HISS run on missing O atom near the interface of amorphous SiO₂ with amorphous InGaZnO₄, 3.1 Å into the amorphous InGaZnO4 from interface 2, total charge 0, reaction: the O vacancy + H2 → 2 H on its cations (remark: one path at one site in one model; an end point may not be fully relaxed; more than one step, with one saddle converged; not checked against measurements) finished: energy at the top of the minimum-energy path relative to the unreacted neutral site and isolated H₂ = 1.29 eV